Simulation summary

| compound | case | functional | remark | result |
|---|---|---|---|---|
| (001)-oriented monoclinic HfO2 with an aminated surface of 3.8 NH2 bridges and 3.8 OH bridges per nm² | reaction O-H* + MoF6 → O-MoF5* + HF, lateral cell area 1.06 nm², under 10 Pa of gas | transition-state theory on HSE06-D3(BJ)//r²SCAN+rVV10 | r2SCAN+rVV10 missed its lab check on sticking probabilities; a lower path may exist; includes a surface proton's move; the slab has a lower form | log10(r_net / s⁻¹) per site at 150 °C, competing reactions neglected 3.4; log10(r_net / s⁻¹) per site at 250 °C, competing reactions neglected 3.5; log10(r_net / s⁻¹) per site at 350 °C, competing reactions neglected 2.9; log10(r_net / s⁻¹) per site at 450 °C, competing reactions neglected 2.5 |
| bare (110) face of tungsten | reaction [C7H5O2]* + HfCl4 → Cl* + [C7H5O2]HfCl3* at a full inhibitor layer of benzoic acid (bound by PhCOOH → C7H5O2* + ½ H2; 2.0 per nm²), lateral cell area 1.48 nm², under 10 Pa of gas | transition-state theory on optB88-vdW//r²SCAN+rVV10 | not checked against measurements; a higher saddle may lie on the way; from a constrained structure, not a true saddle; the constraint may raise the top; the product can fall back, so it assumes a further step that takes 1 s; with estimated vibrations | log10(r_net / s⁻¹) per site at 150 °C, competing reactions neglected -8.2; log10(r_net / s⁻¹) per site at 250 °C, competing reactions neglected -9.3; log10(r_net / s⁻¹) per site at 350 °C, competing reactions neglected -10.0 |
| bare (110) face of molybdenum | reaction InCp → C5H4In* + H* (by C-H scission; InCp = (cyclopentadienyl)indium) at a full inhibitor layer of aniline (bound by aniline → C6H6N* + ½ H2; 2.6 per nm²), lateral cell area 1.54 nm², under 10 Pa of gas | transition-state theory on optB88-vdW//r²SCAN+rVV10 | not checked against measurements; an unconfirmed saddle; assumes that the H is carried off; the inhibitors move aside, over an unknown barrier; with estimated vibrations | log10(r_net / s⁻¹) per site at 150 °C, competing reactions neglected -13.7; log10(r_net / s⁻¹) per site at 250 °C, competing reactions neglected -11.1; log10(r_net / s⁻¹) per site at 350 °C, competing reactions neglected -9.3 |
| bare (0001) face of ruthenium | reaction HfCp2Me2 → Hf(C5H5)Me2* + C5H5* (HfCp2Me2 = bis(cyclopentadienyl)dimethylhafnium) at a full inhibitor layer of butanethiol (bound by BuSH → C4H9S* + ½ H2; 5.7 per nm²), lateral cell area 1.57 nm², under 10 Pa of gas | transition-state theory on r²SCAN+rVV10 | not checked against measurements; a surface atom is drawn up, over an unknown barrier; from a constrained structure, not a true saddle; the final products' energy is unknown; with estimated vibrations | log10(r_net / s⁻¹) per site at 150 °C, competing reactions neglected -74.4; log10(r_net / s⁻¹) per site at 250 °C, competing reactions neglected -60.9; log10(r_net / s⁻¹) per site at 350 °C, competing reactions neglected -51.6 |
| hydroxylated wurtzite ZnO(0001), with 5.6 bridging OH per nm² | reaction O-[C3H9Si]* + MoO2Cl2 → O-MoOCl2(O[C3H9Si])* at a full inhibitor layer of (dimethylamino)trimethylsilane (bound by SiMe3(NMe2) + H* → SiC3H9* + C2H7N; 2.8 per nm²), 1.44 nm² cell, gas at 10 Pa | transition-state theory on r²SCAN+rVV10 | not checked against measurements; from a constrained structure, not a true saddle; other bonds change too; the polar slab has an unscreened field; the top may be a constrained point on the way into the layer; with estimated vibrations | log10(r_net / s⁻¹) per site at 250 °C, competing reactions neglected -8.5; log10(r_net / s⁻¹) per site at 400 °C, competing reactions neglected -6.9; log10(r_net / s⁻¹) per site at 550 °C, competing reactions neglected -6.0 |
| bare TiN(100) | reaction [CH3O3S]* + MoCl5 → Cl* + [CH3O3S]MoCl4* at a full inhibitor layer of methanesulfonic acid (bound by MeSO3H → CH3SO3* + ½ H2; 5.6 per nm²), less one molecule per cell,, 1.78 nm² cell, gas at 10 Pa | transition-state theory on rev-vdW-DF2//r²SCAN+rVV10 | not checked against measurements; each molecule is taken to wait as the bound ion; from a constrained structure, not a true saddle; the adsorbed precursor is ionized, so this holds only at about one per cell; the final products' energy is unknown; with estimated vibrations | log10(r_net / s⁻¹) per site at 250 °C, competing reactions neglected -31.4; log10(r_net / s⁻¹) per site at 400 °C, competing reactions neglected -24.9; log10(r_net / s⁻¹) per site at 550 °C, competing reactions neglected -20.8 |
| amorphous SiO2 film surface with an areal OH density of 4.1/nm² | reaction [C4H12NSi]* + Mo(MeCp)(CO)2(NO) → [C4H12NSi]Mo(MeCp)(CO)(NO)* + CO (Mo(MeCp)(CO)2(NO) = dicarbonyl(methylcyclopentadienyl)(nitrosyl)molybdenum) at a full inhibitor layer of bis(dimethylamino)dimethylsilane (bound by SiMe2(NMe2)2 + H* → SiC4H12N* + C2H7N; 2.1 per nm²), lateral cell area 1.45 nm², under 10 Pa of gas | transition-state theory on HSE06-D3(BJ)//r²SCAN+rVV10 | not checked against measurements; an unconfirmed saddle; one patch of a glass that a learned potential made; the slab has a lower form; with estimated vibrations | log10(r_net / s⁻¹) per site at 150 °C, competing reactions neglected -16.2; log10(r_net / s⁻¹) per site at 250 °C, competing reactions neglected -13.4; log10(r_net / s⁻¹) per site at 350 °C, competing reactions neglected -11.4 |
| amorphous Al2O3 surface with 7.2 F atoms per nm² | reaction F* + HfCl4 → Cl* + HfFCl3 at a full inhibitor layer of (dimethylamino)trimethylsilane (bound by SiMe3(NMe2) → SiMe3(NMe2)*; 0.9 per nm²), lateral cell area 1.11 nm², under 10 Pa of gas | transition-state theory on optB88-vdW//r²SCAN+rVV10 | not checked against measurements; from a constrained structure, not a true saddle; one patch of a glass that a learned potential made; the slab has a lower form; with estimated vibrations | log10(r_net / s⁻¹) per site at 150 °C, competing reactions neglected 2.1; log10(r_net / s⁻¹) per site at 250 °C, competing reactions neglected 4.0; log10(r_net / s⁻¹) per site at 350 °C, competing reactions neglected 3.9 |
| hydroxylated m-ZrO2(-111) with 4.5 × 10¹⁴ bridging OH/cm² | reaction O-H* + Ru(C6H6)(chd) → O-Ru(chd)(C6H6·H)* (Ru(C6H6)(chd) = (benzene)(1,3-cyclohexadiene)ruthenium), lateral cell area 1.33 nm², under 10 Pa of gas | transition-state theory on ωB97M-V//r²SCAN+rVV10 | r2SCAN+rVV10 missed its lab check on sticking probabilities; a higher saddle may lie on the way; a lower path may exist; the product can fall back, so it assumes a further step that takes 1 s; with estimated vibrations | log10(r_net / s⁻¹) per site at 150 °C, competing reactions neglected -22.4; log10(r_net / s⁻¹) per site at 250 °C, competing reactions neglected -20.0; log10(r_net / s⁻¹) per site at 350 °C, competing reactions neglected -19.2; log10(r_net / s⁻¹) per site at 450 °C, competing reactions neglected -18.6 |
| bare (111) face of copper | reaction [C6H12BO2]* + HfCl4 → Cl* + [C6H12BO2]HfCl3* at a full inhibitor layer of pinacolborane (bound by HBpin → BC6H12O2* + ½ H2; 2.7 per nm²), lateral cell area 1.48 nm², under 10 Pa of gas | transition-state theory on r²SCAN+rVV10 | not checked against measurements; from a constrained structure, not a true saddle; the product can fall back, so it assumes a further step that takes 1 s; the top may be a constrained point on the way into the layer; with estimated vibrations | log10(r_net / s⁻¹) per site at 150 °C, competing reactions neglected -14.5; log10(r_net / s⁻¹) per site at 250 °C, competing reactions neglected -12.9; log10(r_net / s⁻¹) per site at 350 °C, competing reactions neglected -12.9 |
| bare Rh(111) | reaction C4H9S* → C4H9* + S* at a full inhibitor layer of butanethiol (bound by BuSH → C4H9S* + ½ H2; 7.0 per nm²), 0.99 nm² cell | transition-state theory on optB88-vdW//r²SCAN+rVV10 | r2SCAN+rVV10 missed its lab check on layers' densities and losses; a lower path may exist; its electronic state is in doubt; r2SCAN+rVV10's magnetism here may be an artefact; the loss may only thin the layer; the product can fall back, so it assumes a further step that takes 1 s; the products may lie far above their lowest places; with estimated vibrations | log10(r_net / s⁻¹) per site at 150 °C, competing reactions neglected -15.4; log10(r_net / s⁻¹) per site at 250 °C, competing reactions neglected -12.6; log10(r_net / s⁻¹) per site at 350 °C, competing reactions neglected -10.7; log10(r_net / s⁻¹) per site at 450 °C, competing reactions neglected -9.3 |
| wurtzite CoO(0001) with 5.7 bridging OH per nm² (a model of cobalt's native oxide), carrying the product of O-H* + Mo(NMe2)4 → O-Mo(NMe2)3* + HNMe2 | reaction Mo(NMe2)3* + H2 → MoH(NMe2)2* + HNMe2, lateral cell area 1.40 nm², under 10 Pa of gas | transition-state theory on HSE06-D3(BJ)//r²SCAN+rVV10 | not checked against measurements; a higher saddle may lie on the way; its electronic state is in doubt; the precursor's own reaction is doubtful; the reference surface relaxed to a lower form | log10(r_net / s⁻¹) per site at 150 °C, competing reactions neglected -4.8; log10(r_net / s⁻¹) per site at 250 °C, competing reactions neglected -3.3; log10(r_net / s⁻¹) per site at 350 °C, competing reactions neglected -2.3; log10(r_net / s⁻¹) per site at 450 °C, competing reactions neglected -1.6 |